Simulation summary

Task: estimate the DFT (r2SCAN) result for orthorhombic Al2 Ni3 Ru2 Si3 (space group Amm2).
Answer: density of states within about 0.4 eV of the Fermi energy 0.282 states/eV per atom, G_H 84.66 GPa, modulus of elasticity (Hill average) 225.4 GPa, Poisson's ratio from the Hill-averaged bulk and shear moduli 0.331, longitudinal sound velocity v_l (polycrystalline) 6.789 km s⁻¹ and aggregate shear-wave velocity V_S 3.410 km s⁻¹

Q: What does DFT (r2SCAN) give for a neutral vacancy on the As sublattice (V(As)) (4-fold site) in monoclinic As2 Pd1 Y1 (space group C2/m) (32-atom cell) (remark: doubtful: the cells may differ in a second way, such as a distortion that only some of them made, so their differences needn't come from the stated change)?
A: The density of states within about 0.4 eV of the Fermi energy is 0.585 states/eV per atom.

Task: estimate the DFT (r2SCAN) result for tetragonal As1 Pd2 Si1 Sr1 (space group I4mm).
Answer: density of states within about 0.4 eV of the Fermi energy 0.461 states/eV per atom

Task: estimate the SCAN+rVV10 result for hexagonal Al3 B10 Mg2 (space group P6/mmm).
Answer: density of states within about 0.4 eV of the Fermi energy 0.088 states/eV per atom

Task: estimate the DFT (r2SCAN) result for Fe-site Zn (Zn(Fe)) (13-fold site) in epsilon-Fe5Al8 (1 in 10).
Answer: density of states within about 0.4 eV of the Fermi energy 0.390 states/eV per atom, DOS spin polarization near E_F -25.12 %, net spin magnetisation per cell 13.79 μ_B and highest spin moment of any atom 2.279 μ_B

Task: estimate the DFT (PBEsol) result for Sc-site Zr (Zr(Sc)) (next to 3 Ge, 10 Sc and 2 Te) in hexagonal Ge3 Sc10 Te3 (space group P-62m) (1 in 20).
Answer: density of states within about 0.4 eV of the Fermi energy 0.770 states/eV per atom

Q: What does optPBE-vdW give for Nb4Ru8LiIn3 (space group Pm-3m)?
A: The density of states within about 0.4 eV of the Fermi energy is 0.615 states/eV per atom and the ΔH_mix relative to NbRu2Li (Fm-3m) and NbRu2In (Fm-3m) is 15.12 meV/atom.

Task: estimate the HISS result for neutral In on the Sn site (In(Sn)) in tetragonal Ga1 In9 Sn2 (space group P4/mmm) (24-atom cell).
Answer: density of states within about 0.4 eV of the Fermi energy 0.419 states/eV per atom

Task: estimate the r2SCAN+SOC result for rhombohedral Ba1 Ge2 Pd1 (space group R-3m).
Answer: density of states within about 0.4 eV of the Fermi energy 0.318 states/eV per atom

Task: estimate the DFT (PBEsol) result for a neutral vacancy on the Ga sublattice (V(Ga)) (site 2 of 3) in orthorhombic Ga3 Pt1 Zr4 (space group Pmm2) (32-atom cell).
Answer: density of states within about 0.4 eV of the Fermi energy 0.802 states/eV per atom

Q: What does DFT (PBEsol) give for neutral Sb on the Pd site (Sb(Pd)) (site 4 of 5) in tetragonal Cu1 Pd12 Sb3 (space group P4/mmm) (32-atom cell)?
A: The density of states within about 0.4 eV of the Fermi energy is 0.488 states/eV per atom.

Q: What does HSEsol give for Ba-site Sr (Sr(Ba)) (site 2 of 3) in rhombohedral Ba5 La3 S8 (space group R-3m) (1 in 10)?
A: The density of states within about 0.4 eV of the Fermi energy is 0.277 states/eV per atom.

Task: estimate the SG4 result for monoclinic titanium digermanide (space group P21/m) (remark: doubtful: the average over energy may be far from the value at the Fermi level itself, and can even change the other way).
Answer: density of states within about 0.4 eV of the Fermi energy 0.383 states/eV per atom

Q: What does DFT (PBEsol) give for orthorhombic Pd5 Sn1 (space group Cmme)?
A: The density of states within about 0.4 eV of the Fermi energy is 0.809 states/eV per atom, the G_H is 51.97 GPa, the modulus of elasticity (Hill average) is 142.8 GPa, the Poisson's ratio from the Hill-averaged bulk and shear moduli is 0.373, the longitudinal sound velocity v_l (polycrystalline) is 4.673 km s⁻¹ and the aggregate shear-wave velocity V_S is 2.100 km s⁻¹.

Task: estimate the optPBE-vdW result for tetragonal Ca2 Ge3 Ni1 Pt4 (space group P-4m2).
Answer: density of states within about 0.4 eV of the Fermi energy 0.636 states/eV per atom

Task: estimate the DFT (PBEsol) result for Si substituting for C (site 3 of 4) in HfTa5C6 (space group P4/mmm) (1 in 24).
Answer: density of states within about 0.4 eV of the Fermi energy 0.305 states/eV per atom

Q: What does BEEF-vdW give for neutral C at an interstitial site (C(i)) in tetragonal Ca4 Sr3 Zn1 (space group P4/mmm) (32-atom cell)?
A: The density of states within about 0.4 eV of the Fermi energy is 1.122 states/eV per atom.

Task: estimate the hybrid DFT (HSE06) result for Ga-site Li (Li(Ga)) in tetragonal B1 Ga2 La1 Ru2 (space group P4/mmm) (1 in 8).
Answer: density of states within about 0.4 eV of the Fermi energy 0.298 states/eV per atom

Q: What does TPSS give for N-site C (C(N)) (next to 6 Nb) in hexagonal Mo1 N4 Nb3 (space group P-6m2) (25% C)?
A: The density of states within about 0.4 eV of the Fermi energy is 0.343 states/eV per atom.

Q: What does BEEF-vdW give for tetragonal Ag2 Cu1 Sn1 Te4 (space group I-42m)?
A: The density of states within about 0.4 eV of the Fermi energy is 0.461 states/eV per atom.

Task: estimate the HISS result for a neutral Pt-on-Cu antisite (next to 9 Cu and 4 Pt) in PtAgCu3 (space group I4mm) (25-atom cell).
Answer: density of states within about 0.4 eV of the Fermi energy 0.286 states/eV per atom

Task: estimate the OFR2 result for C-site Ge (Ge(C)) in orthorhombic C1 Si5 (space group Cmc21) (1 in 6).
Answer: density of states within about 0.4 eV of the Fermi energy 0.059 states/eV per atom

Task: estimate the hybrid DFT (HSE06) result for Zn-site Li (Li(Zn)) in hexagonal Ag1 Mg1 Zn1 (space group P-6m2) (1 in 12).
Answer: density of states within about 0.4 eV of the Fermi energy 0.241 states/eV per atom

Q: What does hybrid DFT (HSE06) give for beta-PdCu (remark: doubtful: the average over energy may be far from the value at the Fermi level itself, and can even change the other way)?
A: The density of states within about 0.4 eV of the Fermi energy is 0.421 states/eV per atom.